Simulation summary

monoclinic In₂SiTe₆ (C2/c), hole transport
functional: r²SCAN with spin–orbit coupling
remark: The undoped crystal's own electrons and holes change the coefficient by 10 μV/K or more up to 10¹⁹ per cm³ at 900 K, and the second set's often at heavier doping and lower temperature too. Those values, of which some even have their sign reversed, hang on the gap, and on giving electrons and holes the same relaxation time. r2SCAN usually makes a gap too narrow. HSE06 gives these bands a gap of 1.22 eV
S at carrier concentration 1e+18 cm⁻³ and T = 900 K: -60 uV/K
S at carrier concentration 1e+19 cm⁻³ and T = 900 K: 455 uV/K
S at carrier concentration 1e+20 cm⁻³ and T = 900 K: 327 uV/K
S at carrier concentration 1e+21 cm⁻³ and T = 900 K: 132 uV/K

Ge3Sb4O12 (I-43d), holes
functional: r²SCAN with spin–orbit coupling
largest ratio of power factor to scattering time at 300 K: 8.3 ×10¹⁰ W/(m K² s)
largest ratio of power factor to scattering time at 600 K: 8.4 ×10¹⁰ W/(m K² s)
largest ratio of power factor to scattering time at 900 K: 8.3 ×10¹⁰ W/(m K² s)

Ba4P2O (Cmce), holes
functional: HSE06 with spin–orbit coupling
S at carrier concentration 1e+18 cm⁻³ and T = 600 K: 692 uV/K
S at carrier concentration 1e+19 cm⁻³ and T = 600 K: 494 uV/K
S at carrier concentration 1e+20 cm⁻³ and T = 600 K: 301 uV/K
S at carrier concentration 1e+21 cm⁻³ and T = 600 K: 129 uV/K

orthorhombic thallium(I) bromide, hole transport
functional: HSE06 with spin–orbit coupling
highest power factor normalised by the relaxation time at 300 K with a Seebeck coefficient of magnitude no less than 100 microvolts per K: 5.2 ×10¹⁰ W/(m K² s)
highest power factor normalised by the relaxation time at 600 K with a Seebeck coefficient of magnitude no less than 100 microvolts per K: 19 ×10¹⁰ W/(m K² s)

trigonal Ba₃Sc₂MoO₉ (P3̄m1), hole transport
functional: HSE06 with spin–orbit coupling
S at carrier concentration 1e+18 cm⁻³ and T = 600 K: 802 uV/K
S at carrier concentration 1e+19 cm⁻³ and T = 600 K: 604 uV/K
S at carrier concentration 1e+20 cm⁻³ and T = 600 K: 407 uV/K
S at carrier concentration 1e+21 cm⁻³ and T = 600 K: 217 uV/K

trigonal Sr₂CaO₃ (P3̄m1), at 600 K
functional: DFT-r2SCAN
κL: 3.6 W/(m K)
lattice contribution to thermal conductivity in the isotopically pure limit: 3.6 W/(m K)
lattice thermal conductivity at a grain size of 100 nm: 2.8 W/(m K)
phonon thermal diffusivity Dph: 1.4 mm²/s
CV/V: 2.50 MJ/(m³ K)
heat-capacity-weighted anharmonic phonon linewidth as a percentage of frequency: 6.4

tetragonal FeSnSbO₆ (P4₂nm)
functional: r²SCAN+U
energy above the convex hull: 0.0 meV per atom
volumetric mass density: 6.34 g/cc
E_form (SOC): -1.783 eV atom⁻¹

tetragonal ZnIn₂GeN₄ (I4̄2m)
functional: r²SCAN with spin–orbit coupling
remark: The undoped crystal's own electrons and holes change the coefficient by 10 μV/K or more up to 10¹⁹ per cm³ at 900 K, and the second set's often at heavier doping and lower temperature too. Those values hang on the gap, and on giving electrons and holes the same relaxation time. r2SCAN usually makes a gap too narrow. HSE06 gives these bands a gap of 1.54 eV
Seebeck coefficient α at 600 K without doping: -496 uV/K
Seebeck coefficient α at 900 K without doping: -317 uV/K

orthorhombic BaIn₂Te₄ (Cccm), electrons in the conduction band
functional: r²SCAN with spin–orbit coupling
S at carrier concentration 1e+18 cm⁻³ and T = 900 K: -505 uV/K
S at carrier concentration 1e+19 cm⁻³ and T = 900 K: -317 uV/K
S at carrier concentration 1e+20 cm⁻³ and T = 900 K: -165 uV/K
S at carrier concentration 1e+21 cm⁻³ and T = 900 K: -77 uV/K

RbFe2Te3 (Cmcm)
functional: r²SCAN+rVV10
remark: without LO-TO splitting
highest phonon wavenumber at q = 0 (without LO–TO splitting): 256 cm-1

orthorhombic strontium metasilicate (Pna2₁), at 300 K
functional: DFT-r2SCAN
κ_lat (a axis): 4.4 W/(m K)
κ_lat (b axis): 2.3 W/(m K)
c-axis lattice thermal conductivity: 4.7 W/(m K)

monoclinic BaGa₂As₂ (P2₁/c), at 300 K
functional: r²SCAN+rVV10
κ_lat (a axis): 2.1 W/(m K)
κ_lat (b axis): 2.3 W/(m K)
c-axis lattice thermal conductivity: 2.9 W/(m K)

Cu2CdSiS4 (I-42m)
functional: DFT-r2SCAN
total (electronic + ionic) dielectric constant: 9.5

Sc(TeO3)F (Pnna), at 300 K
functional: DFT-r2SCAN
κL: 2.4 W/(m K)
lattice contribution to thermal conductivity in the isotopically pure limit: 2.4 W/(m K)
lattice thermal conductivity at a grain size of 100 nm: 2.1 W/(m K)
phonon thermal diffusivity Dph: 1.1 mm²/s
CV/V: 2.21 MJ/(m³ K)
heat-capacity-weighted anharmonic phonon linewidth as a percentage of frequency: 2.9

AgSn2TeS3 (R-3m), holes
functional: r²SCAN with spin–orbit coupling
remark: The undoped crystal's own electrons and holes change the coefficient by 10 μV/K or more up to 10¹⁹ per cm³ at 300 K, up to 10²⁰ at 600 K and up to 10²¹ at 900 K, and the second set's often at heavier doping and lower temperature too. Those values, of which some even have their sign reversed, hang on the gap, and on giving electrons and holes the same relaxation time. r2SCAN usually makes a gap too narrow. HSE06 gives these bands a gap of 0.49 eV
S at carrier concentration 1e+18 cm⁻³ and T = 300 K: 74 uV/K
S at carrier concentration 1e+19 cm⁻³ and T = 300 K: 322 uV/K
S at carrier concentration 1e+20 cm⁻³ and T = 300 K: 226 uV/K
S at carrier concentration 1e+21 cm⁻³ and T = 300 K: 60 uV/K

tetragonal strontium lanthanum gallate (I4mm)
functional: DFT-r2SCAN
conduction-band Fröhlich electron–phonon coupling constant: 2.56
electron polaron stabilization energy: 161 meV
electron polaron mass: 1.2 m_e
Fröhlich polaron coupling constant for holes: 4.91
polaronic binding energy of a hole: 317 meV
hole polaron effective mass: 10 m_e